First-principles data

1. NiCu2Al [F-43m]: DFT (PBEsol) density of states within about 0.2 eV of the Fermi level 0.394 states/eV per atom, mean Fermi velocity 8.223 10⁵ m/s, shear modulus (Hill average) 41.65 GPa, Young's modulus (Hill average) 115.6 GPa, elastic constant C11 175.7 GPa, elastic constant C12 170.8 GPa
2. intermetallic SnIn2 [Fm-3m, No. 225], lattice parameters set to AuIn2 values: DFT (PBE) (remark: doubtful) density of states within about 0.2 eV of the Fermi level 0.194 states/eV per atom, mean Fermi velocity 9.197 10⁵ m/s